Relaxed structures from a DFT study of Cr on Ga's site at the threading edge (a-type) dislocation in GaN (P63mc)

They can include metastable forms and reference structures, such as a clean host or a free molecule. Learned potentials proposed many of the starting structures, and made any amorphous part.

The host after the guest has left (340 Ga and 340 N atoms), relaxed in r2SCAN:
680
Lattice="27.1075 0 -0.0001 1.6682 27.6389 -0.0003 0 0 10.3674" pbc="T T T"
Ga 19.474 0.169 0
Ga 22.825 0.206 0.003
Ga 16.097 0.301 0
Ga 26.251 0.391 0.004
Ga 12.696 0.509 0
Ga 2.55 0.567 0.002
Ga 5.943 0.71 0.001
Ga 9.304 0.691 0.001
Ga 7.631 3.474 0
Ga 1.485 17.213 0.001
Ga 4.539 17.363 0.001
Ga 7.629 17.42 -0.001
Ga 10.717 17.376 -0.001
Ga 23.844 19.656 0.034
Ga 26.925 19.919 0.013
Ga 15.428 19.967 -0.001
Ga 2.915 20.072 0.004
Ga 12.338 20.105 0
Ga 6.054 20.163 0.001
Ga 9.204 20.174 0
Ga 28.251 22.733 0.007
Ga 4.385 22.858 0.001
Ga 7.632 22.915 0
Ga 22.814 25.039 0.014
Ga 19.377 25.153 0.004
Ga 26.331 25.318 0.014
Ga 15.96 25.379 0
Ga 2.609 25.475 0.003
Ga 5.961 25.603 0
Ga 9.278 25.635 0
Ga 12.598 25.557 -0.001
Ga 25.162 22.67 0.12
N 18.032 8.425 1.945
N 21.162 8.372 1.945
N 24.299 8.417 1.945
N 14.942 8.573 1.945
N 27.408 8.56 1.944
N 3.324 8.797 1.936
N 11.924 8.789 1.937
N 6.145 9.194 1.887
N 9.105 9.185 1.888
N 19.632 11.169 1.935
N 22.701 11.159 1.935
N 16.602 11.323 1.938
N 25.752 11.283 1.937
N 1.632 11.532 1.938
N 13.611 11.538 1.937
N 4.571 11.825 1.922
N 10.679 11.823 1.922
N 7.628 11.942 1.917
N 21.163 13.898 1.92
N 24.2 13.982 1.925
N 18.165 14.06 1.929
N 15.19 14.298 1.936
N 27.156 14.283 1.938
N 3.034 14.515 1.934
N 12.215 14.526 1.934
N 6.084 14.654 1.932
N 9.171 14.658 1.932
N 22.667 16.592 1.886
N 19.706 16.762 1.911
N 25.57 17.038 1.939
N 16.765 17.053 1.934
N 1.477 17.232 1.94
N 13.77 17.258 1.938
N 4.532 17.375 1.941
N 7.628 17.429 1.94
N 10.721 17.389 1.94
N 21.248 19.418 1.872
N 18.42 19.792 1.928
N 23.856 19.764 1.946
N 26.933 19.934 1.945
N 15.413 19.982 1.94
N 2.916 20.078 1.947
N 12.331 20.112 1.944
N 6.053 20.164 1.947
N 9.202 20.176 1.946
N 25.004 22.536 1.941
N 19.477 0.142 1.97
N 22.824 0.174 1.97
N 16.101 0.27 1.967
N 26.247 0.353 1.965
N 2.547 0.532 1.965
N 12.698 0.479 1.966
N 5.943 0.688 1.97
N 9.305 0.67 1.97
N 17.841 2.909 1.962
N 21.148 2.874 1.962
N 24.475 2.932 1.962
N 14.492 3.047 1.963
N 0.752 3.087 1.962
N 4.17 3.282 1.967
N 11.088 3.257 1.968
N 7.631 3.463 1.982
N 19.529 5.618 1.955
N 22.784 5.619 1.955
N 16.269 5.698 1.957
N 26.064 5.704 1.957
N 2.288 5.876 1.961
N 12.964 5.863 1.962
N 9.557 6.139 1.973
N 5.705 6.154 1.973
N 20.813 22.313 1.968
N 17.418 22.59 1.955
N 28.239 22.71 1.956
N 4.385 22.844 1.955
N 14.127 22.773 1.954
N 7.631 22.904 1.955
N 10.874 22.88 1.955
N 22.822 25.005 1.984
N 19.379 25.121 1.974
N 26.314 25.269 1.971
N 2.606 25.442 1.962
N 15.959 25.352 1.963
N 12.597 25.536 1.962
N 5.959 25.58 1.962
N 9.277 25.617 1.963
Ga 22.673 18.35 2.542
Ga 19.488 2 2.591
Ga 22.817 2.028 2.592
Ga 16.139 2.118 2.592
Ga 26.2 2.187 2.593
Ga 12.748 2.321 2.595
Ga 2.499 2.369 2.595
Ga 5.927 2.546 2.598
Ga 9.328 2.529 2.598
Ga 21.155 4.718 2.59
Ga 17.881 4.754 2.59
Ga 24.44 4.775 2.59
Ga 0.662 4.92 2.591
Ga 14.578 4.887 2.59
Ga 4.057 5.117 2.596
Ga 11.201 5.096 2.596
Ga 7.635 5.328 2.634
Ga 16.437 7.538 2.591
Ga 19.58 7.459 2.591
Ga 22.744 7.46 2.59
Ga 25.901 7.542 2.591
Ga 1.908 7.696 2.593
Ga 13.341 7.689 2.592
Ga 4.92 7.914 2.592
Ga 10.33 7.903 2.593
Ga 21.164 10.206 2.589
Ga 18.075 10.261 2.59
Ga 24.26 10.252 2.59
Ga 15.037 10.416 2.59
Ga 27.321 10.398 2.591
Ga 3.205 10.637 2.587
Ga 12.045 10.632 2.587
Ga 6.125 10.982 2.586
Ga 9.127 10.976 2.586
Ga 19.625 12.991 2.585
Ga 22.702 12.98 2.584
Ga 25.756 13.112 2.587
Ga 16.611 13.16 2.586
Ga 1.615 13.378 2.586
Ga 13.632 13.383 2.586
Ga 4.593 13.634 2.59
Ga 10.66 13.635 2.588
Ga 7.628 13.74 2.589
Ga 21.148 15.697 2.575
Ga 24.23 15.792 2.581
Ga 18.158 15.886 2.581
Ga 15.204 16.142 2.585
Ga 27.142 16.133 2.586
Ga 3.041 16.34 2.591
Ga 12.211 16.353 2.589
Ga 6.092 16.47 2.591
Ga 9.166 16.475 2.59
Ga 19.741 18.571 2.566
Ga 16.852 18.896 2.586
Ga 25.453 18.91 2.59
Ga 1.407 19.062 2.593
Ga 13.834 19.092 2.589
Ga 4.505 19.201 2.591
Ga 10.75 19.217 2.59
Ga 7.63 19.255 2.59
Ga 22.175 20.979 2.588
Ga 18.98 21.563 2.579
Ga 26.628 21.748 2.572
Ga 15.709 21.798 2.582
Ga 2.79 21.905 2.586
Ga 12.469 21.94 2.586
Ga 6.022 21.995 2.589
Ga 9.244 22.007 2.588
Ga 21.057 24.159 2.594
Ga 24.627 24.272 2.586
Ga 17.603 24.414 2.588
Ga 28.06 24.532 2.585
Ga 14.233 24.605 2.588
Ga 4.314 24.676 2.589
Ga 7.625 24.74 2.59
Ga 10.918 24.717 2.59
Ga 22.821 26.889 2.593
Ga 19.43 26.978 2.591
Ga 26.244 27.093 2.591
Ga 16.022 27.19 2.592
Ga 2.55 27.273 2.592
Ga 5.941 27.422 2.592
Ga 12.633 27.38 2.592
Ga 9.287 27.464 2.593
Ga 7.622 8.462 2.717
N 21.157 4.732 4.548
N 17.884 4.768 4.549
N 24.44 4.793 4.548
N 0.656 4.943 4.549
N 16.444 7.532 4.536
N 19.583 7.458 4.538
N 22.743 7.461 4.538
N 25.894 7.541 4.536
N 1.89 7.686 4.531
N 13.36 7.676 4.532
N 4.885 7.888 4.521
N 10.365 7.875 4.522
N 7.621 8.166 4.509
N 18.069 10.248 4.531
N 21.163 10.197 4.53
N 24.266 10.241 4.531
N 15.03 10.396 4.531
N 27.331 10.38 4.53
N 3.214 10.617 4.527
N 12.036 10.61 4.527
N 6.14 10.94 4.504
N 9.112 10.933 4.504
N 19.616 12.974 4.52
N 22.708 12.966 4.521
N 16.596 13.138 4.526
N 25.776 13.089 4.524
N 1.634 13.355 4.53
N 13.615 13.359 4.529
N 4.609 13.611 4.522
N 10.645 13.611 4.521
N 7.628 13.719 4.517
N 21.145 15.676 4.5
N 24.253 15.765 4.508
N 18.148 15.866 4.516
N 15.193 16.118 4.529
N 27.158 16.108 4.531
N 3.054 16.323 4.531
N 12.2 16.333 4.53
N 6.098 16.457 4.529
N 9.161 16.461 4.529
N 22.692 18.324 4.458
N 19.741 18.549 4.486
N 16.859 18.874 4.528
N 25.476 18.874 4.534
N 1.412 19.051 4.539
N 13.836 19.077 4.535
N 4.508 19.195 4.538
N 10.75 19.209 4.537
N 7.631 19.25 4.537
N 22.224 21.049 4.536
N 26.661 21.745 4.535
N 15.719 21.802 4.548
N 2.791 21.91 4.546
N 12.473 21.944 4.546
N 6.021 22.001 4.546
N 9.246 22.012 4.546
N 19.489 2.021 4.557
N 16.137 2.144 4.556
N 22.821 2.052 4.556
N 26.201 2.219 4.554
N 2.499 2.402 4.558
N 12.746 2.351 4.559
N 5.928 2.569 4.568
N 9.326 2.551 4.568
N 14.583 4.905 4.55
N 4.052 5.143 4.559
N 11.206 5.12 4.559
N 7.634 5.338 4.593
N 19.006 21.573 4.553
N 21.061 24.19 4.572
N 24.624 24.337 4.552
N 17.607 24.44 4.557
N 14.234 24.625 4.553
N 28.062 24.561 4.554
N 4.314 24.697 4.553
N 10.918 24.733 4.552
N 7.625 24.757 4.552
N 22.823 26.913 4.567
N 19.428 27.007 4.561
N 26.243 27.132 4.556
N 16.02 27.221 4.557
N 2.551 27.308 4.556
N 5.943 27.448 4.558
N 12.63 27.405 4.559
N 9.287 27.485 4.559
Ga 21.283 19.399 5.144
Ga 19.474 0.169 5.184
Ga 22.825 0.206 5.187
Ga 16.097 0.301 5.184
Ga 26.251 0.391 5.187
Ga 12.696 0.509 5.184
Ga 2.55 0.567 5.185
Ga 5.943 0.71 5.184
Ga 9.304 0.691 5.184
Ga 17.839 2.93 5.181
Ga 21.149 2.894 5.182
Ga 24.477 2.96 5.182
Ga 0.752 3.12 5.182
Ga 14.49 3.074 5.181
Ga 4.171 3.316 5.182
Ga 11.087 3.289 5.181
Ga 7.631 3.474 5.183
Ga 19.531 5.627 5.179
Ga 22.783 5.631 5.179
Ga 16.273 5.707 5.177
Ga 26.06 5.718 5.177
Ga 2.282 5.889 5.173
Ga 12.971 5.873 5.173
Ga 5.708 6.183 5.169
Ga 9.556 6.165 5.17
Ga 18.032 8.419 5.18
Ga 21.162 8.37 5.18
Ga 24.299 8.413 5.18
Ga 27.405 8.548 5.181
Ga 14.946 8.558 5.18
Ga 3.317 8.776 5.179
Ga 11.932 8.767 5.179
Ga 6.176 9.139 5.159
Ga 9.074 9.128 5.159
Ga 22.704 11.148 5.179
Ga 19.627 11.158 5.18
Ga 16.593 11.305 5.179
Ga 25.762 11.267 5.181
Ga 1.643 11.51 5.178
Ga 13.602 11.515 5.178
Ga 4.591 11.797 5.175
Ga 10.66 11.794 5.174
Ga 7.628 11.918 5.173
Ga 21.161 13.885 5.175
Ga 18.153 14.043 5.176
Ga 24.214 13.964 5.178
Ga 15.176 14.273 5.177
Ga 27.173 14.258 5.177
Ga 3.051 14.494 5.181
Ga 12.199 14.503 5.179
Ga 6.092 14.638 5.18
Ga 9.164 14.641 5.179
Ga 22.674 16.588 5.159
Ga 19.707 16.747 5.169
Ga 16.76 17.029 5.176
Ga 25.579 17.001 5.178
Ga 1.486 17.213 5.185
Ga 13.764 17.237 5.181
Ga 4.539 17.363 5.184
Ga 7.629 17.42 5.183
Ga 10.717 17.376 5.183
Ga 23.845 19.655 5.217
Ga 18.45 19.767 5.179
Ga 26.925 19.92 5.197
Ga 15.429 19.967 5.182
Ga 2.915 20.072 5.188
Ga 12.338 20.105 5.183
Ga 6.054 20.163 5.185
Ga 9.204 20.174 5.184
Ga 20.84 22.318 5.182
Ga 17.433 22.599 5.177
Ga 28.251 22.733 5.191
Ga 14.135 22.783 5.181
Ga 4.385 22.858 5.185
Ga 7.632 22.915 5.183
Ga 10.877 22.89 5.182
Ga 22.814 25.039 5.197
Ga 19.377 25.152 5.187
Ga 26.331 25.318 5.198
Ga 15.96 25.379 5.184
Ga 2.609 25.475 5.186
Ga 5.961 25.603 5.184
Ga 9.278 25.635 5.184
Ga 12.598 25.557 5.183
Ga 25.162 22.67 5.304
N 26.247 0.353 7.149
N 2.547 0.532 7.149
N 12.698 0.479 7.15
N 17.841 2.909 7.146
N 21.148 2.874 7.145
N 24.475 2.932 7.146
N 14.492 3.047 7.147
N 0.752 3.087 7.146
N 19.529 5.618 7.139
N 22.784 5.619 7.139
N 16.269 5.698 7.141
N 26.064 5.704 7.141
N 2.288 5.876 7.145
N 12.964 5.863 7.146
N 18.032 8.425 7.129
N 21.162 8.372 7.129
N 24.299 8.417 7.129
N 14.942 8.573 7.129
N 27.408 8.56 7.128
N 3.324 8.797 7.12
N 11.924 8.789 7.12
N 6.145 9.194 7.071
N 9.105 9.185 7.072
N 19.632 11.169 7.119
N 22.701 11.159 7.119
N 16.602 11.323 7.122
N 25.752 11.283 7.121
N 1.632 11.533 7.121
N 13.611 11.538 7.121
N 4.571 11.825 7.106
N 10.679 11.823 7.106
N 7.628 11.942 7.101
N 21.163 13.898 7.103
N 24.2 13.983 7.109
N 18.165 14.06 7.113
N 15.19 14.298 7.12
N 27.156 14.283 7.122
N 3.034 14.515 7.118
N 12.215 14.526 7.117
N 6.084 14.654 7.116
N 9.17 14.658 7.116
N 22.667 16.592 7.07
N 19.706 16.761 7.095
N 25.569 17.038 7.123
N 16.765 17.053 7.118
N 1.477 17.232 7.124
N 13.77 17.258 7.122
N 4.531 17.375 7.125
N 7.628 17.429 7.124
N 10.721 17.389 7.123
N 21.248 19.418 7.056
N 18.419 19.792 7.112
N 23.856 19.764 7.129
N 26.933 19.934 7.128
N 15.412 19.982 7.123
N 2.916 20.078 7.131
N 12.331 20.112 7.128
N 6.053 20.164 7.131
N 9.201 20.176 7.13
N 25.004 22.536 7.124
N 17.418 22.59 7.139
N 28.239 22.71 7.139
N 4.385 22.844 7.138
N 14.127 22.773 7.138
N 7.631 22.904 7.139
N 10.874 22.88 7.139
N 2.606 25.442 7.145
N 15.959 25.352 7.147
N 12.597 25.536 7.146
N 5.959 25.58 7.146
N 9.277 25.617 7.146
N 19.477 0.142 7.153
N 22.824 0.174 7.154
N 16.101 0.27 7.151
N 5.943 0.688 7.154
N 9.305 0.67 7.154
N 4.17 3.282 7.151
N 11.088 3.257 7.152
N 7.631 3.463 7.165
N 9.557 6.139 7.157
N 5.705 6.154 7.156
N 20.814 22.312 7.152
N 22.822 25.005 7.168
N 19.38 25.121 7.157
N 26.314 25.269 7.154
Ga 22.673 18.35 7.726
Ga 19.74 18.57 7.749
Ga 19.488 2 7.775
Ga 22.817 2.028 7.776
Ga 16.139 2.118 7.776
Ga 26.2 2.187 7.777
Ga 12.748 2.321 7.778
Ga 2.499 2.369 7.779
Ga 5.927 2.546 7.782
Ga 9.328 2.529 7.782
Ga 21.155 4.718 7.774
Ga 17.881 4.754 7.774
Ga 24.44 4.775 7.774
Ga 0.662 4.92 7.775
Ga 14.578 4.887 7.774
Ga 4.057 5.117 7.78
Ga 11.201 5.096 7.779
Ga 7.635 5.328 7.818
Ga 16.437 7.538 7.775
Ga 19.58 7.459 7.774
Ga 22.744 7.46 7.774
Ga 25.901 7.542 7.775
Ga 1.908 7.696 7.776
Ga 13.341 7.689 7.776
Ga 4.92 7.914 7.776
Ga 10.33 7.903 7.777
Ga 21.164 10.206 7.772
Ga 18.075 10.261 7.774
Ga 24.26 10.252 7.773
Ga 15.037 10.416 7.773
Ga 27.321 10.398 7.774
Ga 3.204 10.637 7.771
Ga 12.045 10.632 7.77
Ga 6.125 10.983 7.77
Ga 9.127 10.976 7.77
Ga 19.625 12.991 7.769
Ga 22.702 12.98 7.768
Ga 25.756 13.112 7.771
Ga 16.611 13.16 7.77
Ga 1.615 13.378 7.77
Ga 13.632 13.383 7.769
Ga 4.593 13.634 7.773
Ga 10.66 13.635 7.772
Ga 7.628 13.74 7.772
Ga 21.148 15.697 7.759
Ga 24.23 15.793 7.765
Ga 18.158 15.886 7.764
Ga 15.204 16.142 7.769
Ga 27.142 16.133 7.769
Ga 3.041 16.34 7.775
Ga 12.211 16.353 7.773
Ga 6.092 16.47 7.774
Ga 9.165 16.475 7.774
Ga 16.852 18.897 7.77
Ga 25.453 18.911 7.773
Ga 1.407 19.062 7.776
Ga 13.834 19.092 7.772
Ga 4.505 19.201 7.775
Ga 10.75 19.217 7.773
Ga 7.63 19.255 7.774
Ga 22.176 20.979 7.771
Ga 18.98 21.564 7.763
Ga 26.628 21.748 7.756
Ga 15.709 21.798 7.765
Ga 2.79 21.905 7.77
Ga 12.469 21.94 7.77
Ga 6.022 21.995 7.772
Ga 9.244 22.007 7.772
Ga 21.057 24.159 7.778
Ga 24.627 24.273 7.769
Ga 17.603 24.414 7.772
Ga 28.06 24.532 7.769
Ga 14.233 24.605 7.772
Ga 4.314 24.676 7.773
Ga 7.625 24.74 7.774
Ga 10.918 24.717 7.773
Ga 22.821 26.889 7.777
Ga 19.43 26.978 7.775
Ga 26.244 27.093 7.774
Ga 16.022 27.19 7.775
Ga 2.55 27.273 7.776
Ga 5.941 27.422 7.776
Ga 12.633 27.38 7.776
Ga 9.287 27.464 7.776
Ga 7.622 8.462 7.9
N 22.693 18.324 9.642
N 19.489 2.021 9.741
N 16.137 2.144 9.739
N 22.821 2.052 9.74
N 26.201 2.219 9.737
N 2.499 2.402 9.742
N 12.746 2.351 9.742
N 21.157 4.732 9.732
N 17.884 4.768 9.733
N 24.44 4.793 9.732
N 0.656 4.943 9.733
N 14.583 4.905 9.734
N 4.052 5.143 9.743
N 11.206 5.12 9.743
N 16.444 7.532 9.72
N 19.583 7.458 9.722
N 22.743 7.461 9.721
N 25.894 7.541 9.72
N 1.89 7.686 9.715
N 13.36 7.676 9.716
N 4.885 7.888 9.705
N 10.365 7.875 9.706
N 7.621 8.166 9.693
N 18.069 10.248 9.714
N 21.163 10.197 9.714
N 24.266 10.241 9.714
N 15.03 10.396 9.715
N 27.331 10.38 9.714
N 3.214 10.617 9.711
N 12.036 10.61 9.711
N 6.14 10.94 9.687
N 9.112 10.933 9.688
N 19.616 12.974 9.704
N 22.708 12.966 9.705
N 16.596 13.138 9.71
N 25.776 13.089 9.708
N 1.633 13.355 9.713
N 13.615 13.359 9.713
N 4.609 13.611 9.705
N 10.645 13.611 9.705
N 7.628 13.719 9.701
N 21.145 15.677 9.683
N 24.252 15.765 9.692
N 18.148 15.866 9.699
N 15.193 16.118 9.713
N 27.158 16.108 9.714
N 3.054 16.323 9.715
N 12.2 16.333 9.713
N 6.097 16.457 9.713
N 9.161 16.461 9.712
N 19.741 18.549 9.67
N 16.859 18.874 9.712
N 25.476 18.874 9.718
N 1.411 19.051 9.723
N 13.836 19.077 9.719
N 4.508 19.195 9.722
N 10.75 19.209 9.721
N 7.631 19.25 9.721
N 22.223 21.05 9.72
N 19.005 21.573 9.736
N 26.661 21.745 9.718
N 15.719 21.802 9.732
N 2.791 21.91 9.73
N 12.473 21.944 9.73
N 6.021 22.001 9.73
N 9.246 22.012 9.73
N 24.624 24.337 9.736
N 17.607 24.44 9.741
N 14.234 24.626 9.737
N 28.062 24.561 9.738
N 4.314 24.697 9.737
N 10.918 24.733 9.736
N 7.625 24.757 9.736
N 19.428 27.007 9.745
N 26.243 27.132 9.74
N 16.02 27.221 9.741
N 2.551 27.308 9.739
N 5.943 27.448 9.742
N 12.63 27.405 9.742
N 9.287 27.485 9.742
N 5.928 2.569 9.751
N 9.326 2.551 9.752
N 7.634 5.338 9.777
N 21.06 24.19 9.756
N 22.823 26.913 9.751
Ga 6.176 9.139 10.342
Ga 9.074 9.128 10.343
Ga 22.674 16.588 10.343
Ga 21.283 19.399 10.327
Ga 17.839 2.93 10.365
Ga 21.149 2.894 10.366
Ga 24.477 2.96 10.366
Ga 0.752 3.12 10.366
Ga 14.49 3.074 10.365
Ga 4.171 3.316 10.366
Ga 11.087 3.289 10.365
Ga 19.531 5.627 10.363
Ga 22.783 5.631 10.363
Ga 16.273 5.707 10.361
Ga 26.06 5.718 10.361
Ga 2.282 5.889 10.356
Ga 12.971 5.873 10.356
Ga 5.708 6.183 10.353
Ga 9.556 6.165 10.353
Ga 18.032 8.419 10.364
Ga 21.162 8.37 10.364
Ga 24.299 8.413 10.364
Ga 27.405 8.548 10.364
Ga 14.946 8.558 10.364
Ga 3.317 8.776 10.363
Ga 11.932 8.767 10.363
Ga 22.704 11.149 10.363
Ga 19.627 11.158 10.363
Ga 16.593 11.305 10.363
Ga 25.762 11.267 10.364
Ga 1.643 11.51 10.361
Ga 13.602 11.515 10.361
Ga 4.591 11.797 10.359
Ga 10.66 11.794 10.358
Ga 7.628 11.918 10.357
Ga 21.161 13.885 10.359
Ga 18.153 14.043 10.359
Ga 24.214 13.965 10.362
Ga 15.176 14.273 10.361
Ga 27.173 14.258 10.361
Ga 3.051 14.494 10.364
Ga 12.199 14.503 10.363
Ga 6.092 14.638 10.364
Ga 9.164 14.641 10.363
Ga 19.707 16.747 10.353
Ga 16.76 17.029 10.36
Ga 25.579 17.001 10.362
Ga 13.764 17.237 10.365
Ga 18.45 19.767 10.362
Ga 20.839 22.318 10.365
Ga 17.433 22.599 10.361
Ga 14.135 22.783 10.364
Ga 10.877 22.89 10.366
